| formula | symmetry | system | method | remark | result |
|---|---|---|---|---|---|
| Y2Sb | - | (001) film, about 8 Å thick, with Lu for the outermost Y | hybrid DFT (HSE06) | - | work function 2.6 eV |
| orthorhombic CdSnHg2Se4 | Pmn21 | - | MACE-MPA-0 (machine-learned potential) | - | volume 33 Å3/atom |
| Zr2NiZn3 | P63/mmc | W substituting for Zr, 1 in 12 | AM05 | - | average DOS within approximately ±0.4 eV of the Fermi level 0.912 states/eV per atom |
| cubic Ba2TiRuO6 | Fm-3m | neutral vacancy on the Ru sublattice, 40-atom cell, from the pure elements | vdW-DF3-opt1 | - | formation energy E_f 5.1 eV |
| ScSe | P63/mmc | (11-20) surface, 3.7 Å film | DFT (PBEsol) | - | average distance from each atom to its closest neighbor 2.615 Å; slab thickness between the outermost nuclei 2.458 Å; shortest interatomic contact 2.615 Å |
| Ta2Mo5 | R-3m | - | DFT (r2SCAN) | - | lattice parameter along the a axis 4.503 Å; cell length c 19.39 Å; ρ 12.31 g/cc; average distance from each atom to its closest neighbor 2.716 Å; shortest interatomic contact 2.655 Å |
| Pt2CuZn | I4/mmm | - | r2SCAN+SOC | - | average DOS within approximately ±0.2 eV of the Fermi level 0.360 states/eV per atom; mean Fermi velocity ⟨vF⟩ 7.453 10⁵ m/s |
| trigonal Li3CeSb2 | P-3m1 | (10-10) surface, 7.9 Å film | DFT (PBEsol) | - | average distance from each atom to its closest neighbor 2.781 Å; slab thickness between the outermost nuclei 7.011 Å; shortest interatomic contact 2.678 Å |
| orthorhombic Sc3InN4 | Cmmm | neutral antisite In on the Sc sublattice (site 3 of 3), 32-atom cell | DFT (PBEsol) | - | theoretical maximum gap around the Fermi energy 1.004 eV; theoretical electronic gap between occupied and empty levels 1.004 eV |
| tetragonal HgSb2 | I41/amd | (110) surface, 8.2 Å film | hybrid DFT (HSE06) | doubtful: it includes the strain energy of another functional's geometry | surface energy 0.0 J/m^2 |
| Zn2TaN3 | Cmc21 | (100) surface, 9.7 Å film | hybrid DFT (HSE06) | - | theoretical Eg^dir 3.759 eV |
| monoclinic Hf2TiPtS8 | P2/m | - | HSE06+D3 | - | volume 21 Å3/atom |
| c-boron nitride | - | Pb on the B site, 1 in 27 | hybrid DFT (HSE06) | doubtful: it includes the strain energy of another functional's geometry | substitutional energy 17.4 eV |
| In2GaAsSb2 | P-4m2 | neutral Ga-on-In antisite (site 1 of 2), 24-atom cell, from the pure elements | r2SCAN+SOC | doubtful: it includes the strain energy of another functional's geometry | formation energy E_f 0.1 eV |
| Cd2Zn4S3Se3 | P3m1 | neutral Zn-on-Se antisite (site 1 of 3), 48-atom cell, from the pure elements | PET-OMat-S (machine-learned potential) | - | formation energy E_f 3.8 eV |
| rhombohedral Sc2SbS | R-3m | (11-20) surface, 9.5 Å film | DFT-LDA | - | work function 4.0 eV |